{"formula": "SiO2/GaN structure with polar interfaces", "case": "N atom (bonded to 4 Ga at 1.93 to 1.97 Å; 3.9 Å from the defect's centre; 1.4 Å into the GaN from the interface at the Ga face (0001) of GaN) at an O vacancy with added 2 F (charge 0; 0.9 Å into the amorphous SiO2 from the interface at the Ga face (0001) of GaN) in a stack", "xc": "r²SCAN ΔSCF on HSE06 geometries", "remark": "atoms' shifts narrowly missed their lab check; one small model of the interface", "N 1s CLS vs. the mean BE in the defect-free GaN interior [eV]": -0.13}
{"formula": "Mn(C6H5O7)(OH)(H2O)4²⁻ ion in water solution", "case": "distorted octahedral, sextet, ligand bound by 1 carboxyl O, protonated at alcohol O; ligand, in any protonation state: citrate", "xc": "ωB97M-V/SMD//B3LYP-D4 with no outer waters", "HOMO energy [eV]": -8.412, "orbital energy of the possibly diffuse LUMO [eV]": 0.717, "implicit-solvent free energy of solvation [kJ/mol]": -806.3, "μ (center-of-mass origin) [D]": 18.49}
{"formula": "SiO2/Si(001) (model 4)", "case": "Si atom (bonded to 1 F at 1.57 Å and 3 O at 1.62 to 1.64 Å; bonded to the added F; 3.8 Å into the amorphous SiO2 from the interface) at a Si dangling bond (backed by three O) with added F (charge 0; 4.0 Å into the amorphous SiO2 from the interface) in a stack", "xc": "HSE06", "remark": "one small model of the interface", "net charge on Si from ground-state IAO population analysis [e]": 1.90}
{"formula": "H:Si(100)-2×1 with both atoms of every dimer singly terminated", "case": "reaction Si-H* + BEt3 → Si-BEt2* + C2H6 (ligand exchange on a hydrogen-ended surface), computational cell spanning 1.18 nm^2", "xc": "transition-state theory on r²SCAN+rVV10", "remark": "not checked against measurements", "base-10 log of the elementary-step rate constant, in s⁻¹, from the adsorbed initial state at 100 °C": -0.5, "base-10 log of the elementary-step rate constant, in s⁻¹, from the adsorbed initial state at 200 °C": 2.2, "base-10 log of the elementary-step rate constant, in s⁻¹, from the adsorbed initial state at 300 °C": 4.0, "base-10 log of the elementary-step rate constant, in s⁻¹, from the adsorbed initial state at 400 °C": 5.2}
{"formula": "ordered AlSb0.5As0.5", "sg": "P-4m2", "case": "Cr replacing Al (CrAl), chemically ordered alloy", "xc": "r²SCAN+rVV10 with HSE06 band edges", "remark": "such peaks were too low in GaN; this method missed its lab check on levels", "luminescence peak if a centre of charge -1 captures a hole radiatively [eV]": 0.85}
{"formula": "β-Si3N4", "case": "Si-O pair (SiN–ON), charge -1, spin 1/2, on the N site with 3 Si at a mean 1.74 Å and the N site with 3 Si at a mean 1.74 Å, about C1 symmetry, nucleus: O with 2 Si at 1.59 to 1.66 Å, part of the defect, 2.54 Å from the atom with the most spin", "xc": "HSE06", "¹⁷O hyperfine coupling (Axx + Ayy + Azz)/3 [MHz]": -54.0, "anisotropic ¹⁷O hyperfine coupling constant b (A∥ = a + 2b) [MHz]": -7.69, "quadrupolar coupling constant χ of oxygen-17 [MHz]": -4.55, "EFG asymmetry parameter η": 0.43, "spin density integrated over the atom's Voronoi cell [electrons]": 0.072, "integrated s spin density inside the atomic PAW sphere [electrons]": 0.006}
{"formula": "W2N", "sg": "I41/amd", "case": "unsupported nanowire of diameter 0.48 nm with its axis along [001], made, 12-atom W8N4 repeat unit, axial transport at 300 K", "xc": "r²SCAN", "remark": "not checked against measurements; magnetic here, unlike the bulk, perhaps spuriously; functionals differ widely on its moments; another spin state competes; gapped, so only thermal carriers conduct and the value is very unsure", "Sharvin conductance [G₀]": 0.0387, "Sharvin conductance per unit cross section GSh/A [×10¹⁵ S/m²]": 0.0163, "ratio of ballistic conductance per cross-sectional area to that of the bulk": 0.0225, "CRTA conductivity divided by the bulk value at identical τ": 0.0070}
{"formula": "cubic BAs", "case": "C replacing As (CAs), charge -1, Td symmetry, local vibrational mode: the 2nd highest of 4, mostly of atoms other than the defect's C, 3-fold degenerate, in a phonon gap", "xc": "r²SCAN", "squared amplitude of the normalized mass-weighted eigenvector on a B atom 1.73 Å from the defect C, largest of 4 such values": 0.19, "2nd largest fractional contribution to the mode kinetic energy among the 4 B neighbours 1.73 Å away from the C of the defect": 0.16, "kinetic energy fraction of the mode localised on the 3rd largest contributor of the 4 B neighbours at 1.73 Å from the defect C": 0.16, "4th highest kinetic energy distribution (KED) fraction among the 4 boron atoms 1.73 Å from the defect's carbon": 0.15}
{"formula": "decomposition of adsorbed CHCCHCH(O)CCHC to adsorbed CHCCH(O)CHCCH and adsorbed atomic carbon on the Rh(100) surface", "xc": "optB88-vdW//rev-vdW-DF2", "remark": "not checked against measurements", "reaction energy for separately adsorbed reactants and products [eV]": -0.84}
{"formula": "bare m-HfO2(-111) surface", "case": "recoil ejection of O from the surface, individual trajectory of oxygen recoiling perpendicularly outward from 1.94 Å below the slab's highest atom, initial kinetic energy 13.7 eV, 4 O–Hf bonds to the surface, 0 K, 1.31 nm² cell", "xc": "r²SCAN molecular dynamics", "ΔE_pot(t = 41.61 fs) [eV]": 9.90, "ΔE_pot(t = 51.84 fs) [eV]": 10.28, "ΔE_pot(t = 63.24 fs) [eV]": 10.86, "ΔE_pot(t = 75.54 fs) [eV]": 10.81}
{"formula": "bimolecular oxidative-addition reaction between Ir(CH2CHCH2)(CO)3(g) and CH4(g) producing IrH(CH2CHCH2)(CH3)(CO)3(g)", "xc": "ωB97M-V//ωB97X-D3(BJ)", "remark": "this method missed its lab check on transition metals' reaction enthalpies", "enthalpy change from reactants to products at 298 K [kJ/mol]": 64.0, "ΔGr at 1 bar and 100 °C [kJ/mol]": 111.3, "ΔGr at 1 bar and 200 °C [kJ/mol]": 124.1, "ΔGr at 1 bar and 300 °C [kJ/mol]": 136.8, "ΔGr at 1 bar and 400 °C [kJ/mol]": 149.3}
{"formula": "amorphous indium-gallium oxide (1:5 In:Ga)", "case": "O atom (bonded to 3 Ga; 3.39 Å from the defect) at an O vacancy holding one H (charge +1; as H on metal; the missing O was bonded to 1 In and 2 Ga; nearest metals Ga at 1.7 Å, In at 2.2 Å, Ga at 2.8 Å, Ga at 3.0 Å and Ga at 3.3 Å)", "xc": "LAK on r²SCAN geometries", "remark": "such values missed their lab check; a learned potential made the glass; includes a lasting rearrangement of the glass", "¹⁷O QCC (C_Q) [MHz]": 5.19}
{"formula": "amorphous indium gallium zinc oxide with an atomic ratio of In:Ga:Zn = 1:2:1", "case": "O atom (bonded to 3 Ga; 2.74 Å from the defect) at an O vacancy with one H 3.9 Å away (charge -1; as H on metal; the missing O was bonded to 2 Ga and 1 Zn; the metals nearest to the vacant site are Ga at 1.3 Å, Ga at 2.1 Å, In at 2.1 Å, Ga at 3.3 Å and Ga at 3.4 Å)", "xc": "LAK on r²SCAN geometries", "remark": "such values missed their lab check; a learned potential made the glass; metals trap two of the electrons, and in HSE06 such forms are almost never as stable as charge +1", "¹⁷O QCC (C_Q) [MHz]": 4.30}
{"formula": "Ti at the Σ27 (115)[1-10] symmetric tilt grain boundary in fcc Cu", "case": "1.0 solute atoms per nm²", "xc": "r²SCAN", "remark": "this method missed its lab check; may depend on the cell's size", "segregation energy at the most favorable segregation site, referenced to the lowest-energy bulk Cu site (negative means segregation is favorable) [eV]": -0.41}
{"formula": "product complex of the gas-phase abstraction SiH(N(CH3)2)3 + O → Si(N(CH3)2)3 + OH", "case": "triplet state", "xc": "ωB97X-D3(BJ)", "ΔS(298 K, 1 bar) relative to separated reactants [J/(mol K)]": -97.5, "Hirshfeld fragment charge (first reactant) [e]": 0.21, "net spin population on the first reactant fragment": 1.04}
{"formula": "w-ZnO with 12.5% Sc and 6.25% compensating vacancies on the cation sublattice", "case": "cell and ions relaxed to zero stress, single Zn39Sc6O48 SQS cell", "xc": "r²SCAN+rVV10", "remark": "this method missed its lab check", "ε∞ perpendicular to c": 4.05, "extraordinary component of the high-frequency dielectric tensor, E ∥ c": 4.10}